Σ3(112) boundary in rhodium decorated with interstitial S in void 1 and interstitial Cl in void 3 by r2SCAN (VASP, on a learned potential's structure, cutoff ev: 450, mesh ang: 32, semicore: True) => per-defect segregation energy -1.28 eV, specific grain-boundary energy -1.34 J/m^2
arsenic jump along Si(1+)-Si(1+)-O in model A of the SiO$_2$/Si(110) interface (entry 29: Si-Si distance 2.38 Å, Si-O-Si angle 143°) with an applied strain of -1.2% by HSE06 => formation energy referenced to the atom in crystalline Si 2.79 eV, energy difference for the hop (final minus initial) 0.780 eV, energy barrier for the hop 1.22 eV
As-doped a-Ti$_{0.50}$Si$_{0.50}$/Si contact (sample 1, dopant on Si site 9 in the film, coordination 6 Ti + 3 Si) by HSE06 with spin–orbit coupling => ΔE$_{seg}$ (bulk reference) -0.87 eV, n-SBH change 0.017 eV
oxygen on +2%-strained Cu_ML/Os(0001) by the mean of r2SCAN and BEEF-vdW => adsorption energy of oxygen at a coverage of 1/4 ML -2.03 eV, oxygen adsorption energy for the coverage step from 1/4 to 1/2 ML -1.01 eV, differential O adsorption energy from 1/2 to 1 ML 0.33 eV, energy cost of switching the first and second atomic layers with O on the surface 0.57 eV per atom
second configuration of the Σ9(114) grain boundary in copper by PET-MAD (a learned potential) => specific grain-boundary energy 0.741 J/m^2, excess free volume 0.281 Å
insertion of B(OH) into the H$_3$Si–SnH$_3$ bond by CCSD(T) at the basis limit => insertion TS energy relative to isolated reactants 53.01 kJ/mol, product energy relative to separated reactants -157.24 kJ/mol, singlet–triplet splitting of the attacking species 299.75 kJ/mol
Si¹⁺–O–Si⁴⁺ pathway for silicon migration (across 28, Si–O–Si angle of 150°) in model A of the interface between (110) silicon and SiO$_2$ at +1.7% strain by HSE06 => formation energy referenced to the atom in crystalline Si 2.02 eV, energy difference for the hop (final minus initial) 1.12 eV, energy barrier for the hop 2.72 eV
O/Pt(111) (ε = +7%) by the mean of r2SCAN and BEEF-vdW => adsorption energy of oxygen at a coverage of 1/4 ML -1.58 eV, oxygen adsorption energy for the coverage step from 1/4 to 1/2 ML -1.23 eV, differential O adsorption energy from 1/2 to 1 ML -0.3 eV, work function change at 1/4 ML 0.17 eV, energy cost of switching the first and second atomic layers with O on the surface 0.00 eV per atom
Ga for Si in plane 2 (site 2, with 2 Ge and 2 Si as neighbours) at a contact of amorphous Ti0.50(Si,Ge)0.50 on Si0.5Ge0.5, sample 3 by a tunnelling model on HSE06 with spin–orbit coupling => base-10 logarithm of the contact resistivity in Ω·cm² -9.00
phosphorus dopant replacing silicon at site 8 of atomic plane 5 (coordinated by 4 Si) at the interface between silicon and amorphous Ti$_{0.50}$Si$_{0.50}$, wide sample 1 by a tunnelling model on HSE06 with spin–orbit coupling => base-10 logarithm of the contact resistivity in Ω·cm² -9.48
a Σ9(114) grain boundary in Cu with S in hole 1 and O for its roomy atom by r2SCAN => excess free volume 0.970 Å, specific resistance 0.96 fΩ m²
Σ11(113) grain boundary in copper with sulfur occupying interstitial position 1 by r2SCAN => per-defect segregation energy -0.23 eV, excess free volume 1.67 Å
Σ = 13 (134) boundary in molybdenum by r2SCAN (VASP, on a learned potential's structure, cutoff ev: 450, mesh ang: 45, semicore: True) => specific grain-boundary energy 1.97 J/m^2
a Σ11(113) grain boundary in Ir with Si for its tight atom by r2SCAN (VASP, on a learned potential's structure, cutoff ev: 450, mesh ang: 32) => per-defect segregation energy -0.35 eV
sulfur jump along Si(IV)-O-Si(IV) in amorphous SiO$_2$ model A (across bridge 28, Si-O-Si bond angle of 140°) by HSE06 => formation energy referenced to the atom in crystalline Si 1.65 eV, energy difference for the hop (final minus initial) 0.270 eV, energy barrier for the hop 0.8 eV
oxygen adsorbed on Pt(111) with a subsurface Rh layer by the mean of r2SCAN and BEEF-vdW => adsorption energy of oxygen at a coverage of 1/4 ML -0.98 eV, oxygen adsorption energy for the coverage step from 1/4 to 1/2 ML -0.52 eV, energy cost of switching the first and second atomic layers with O on the surface -0.31 eV per atom
O-decorated (20$\bar{2}$1) grain boundary of Ru (interstitial site no. 3) by r2SCAN (CP2K, on a learned potential's structure, f shell: True, mesh ang: 28, transmission mesh ang: 130) => specific resistance 0.575 fΩ m²
O/Pt(1 ML)/Ag/Au(111) by RPA (VASP, free layers: 2, layers: 4) => adsorption energy of oxygen at a coverage of 1/4 ML -1.57 eV, oxygen adsorption energy for the coverage step from 1/4 to 1/2 ML -0.86 eV
O/Tc(1 ML)/Ir/Re(0001) by r2SCAN (VASP, free layers: 2, k points: 12, layers: 4) => adsorption energy of oxygen at a coverage of 1/4 ML -4.06 eV, work function change at 1/4 ML -0.07 eV
phosphorus jump along the 152° Si²⁺–O–Si³⁺ linkage (no. 24) in SiO$_2$/Si(001) interface model B by HSE06 (VASP, on relaxed structures) => formation energy referenced to the atom in crystalline Si 3.09 eV, energy difference for the hop (final minus initial) 0.120 eV, energy barrier for the hop 0.8 eV
Σ = 13 (510) molybdenum grain boundary with O inserted in cavity 1 and a second O in place of the loosely packed Mo atom by r2SCAN (VASP, on a learned potential's structure, cutoff ev: 450, mesh ang: 32, semicore: True) => per-defect segregation energy -2.04 eV, specific grain-boundary energy -0.62 J/m^2
Li migration along Si²⁺–O–Si²⁺ at the Si(001)/SiO$_2$ interface in the +1 charge state (model B, across site 15, Si–O–Si angle 143°) by HSE06 => E$_f$ (relative to the atom in c-Si and the same-charge host) -2.81 eV, energy difference for the hop (final minus initial) -0.100 eV, energy barrier for the hop 0.0200 eV
C migration along the NH–Si⁴⁺–NH path (each NH replacing O) at the Si(001)/SiO$_2$ interface under -3.0% strain (model A, around site 4, Si–O–Si angles of 126° and 162°) by HSE06 (VASP, on relaxed structures, test path: True) => energy barrier for the hop 2.96 eV
insertion reaction of SiH(OH) with the H$_3$Si-Cl bond by HSE06 (PySCF) => product energy relative to separated reactants -195.57 kJ/mol